First-principles data

hydrogenated amorphous silicon (a-Si:H) containing 10% hydrogen (H12Si108 supercell), reaction Si-H + HBr → Si-Br + H2 of one molecule with one Si-H bond, one typical site, bond length 1.5 Å, first shell of attacked Si: H 1.50 Å, Si 2.33 Å, Si 2.35 Å, Si 2.48 Å, first shell of leaving H: 1 Si by PBE0-D3(BJ) on r2SCAN+rVV10 geometries (remark: the same calculation in r2SCAN+rVV10 missed its lab check on reaction energies; a learned potential made the glass; some cells of the glass have a lower form) => E_products − E_reactants (free molecule and empty glass as reactants, byproduct removed to the gas phase) -0.51 eV
reaction ZrF4* + AlCl2* → AlCl2F* + ZrF3* on Al-terminated D023-ZrAl3(110) by r2SCAN+rVV10//rev-vdW-DF2 (remark: this method puts whole depositions too far uphill) => reaction energy E_rxn, non-interacting separate adsorbates 0.44 eV
Si0.5Ge0.5(100)-(2×1), with one Cl on each dimer atom, etch step (*Ge)2GeCl2 → the surface without it + GeCl2(g) (GeCl2 leaving; once the site has reacted with 1 HCl), at the Ge that starts bonded to Cl at 2.17, Cl at 2.18, Ge at 2.45 and Ge at 2.46 Å, whose 2.45 Å bond breaks, whose 2.46 Å bond breaks, 1.22 nm² cell by HSE06-D3(BJ)//r2SCAN+rVV10 with a ωB97M-V cluster correction (remark: r2SCAN+rVV10 missed its lab check on desorption; includes the strain of a crowded layer; one random arrangement of the alloy) => reaction energy ΔE with the products at infinite separation 2.10 eV, energy required to desorb the volatile reaction product 0.60 eV
vitreous Na2Si2O5, reaction Si-O + HF → Si-F + H-O of one molecule with one Si-O bond, average of 3 typical bonds by rev-vdW-DF2 on r2SCAN+rVV10 geometries (remark: the same calculation in r2SCAN+rVV10 missed its lab check on reaction energies; a learned potential made the glass; the search is unsure in glasses with a metal) => ΔE_r with respect to the isolated gas molecule and the empty glass host (exothermic if < 0) -0.03 eV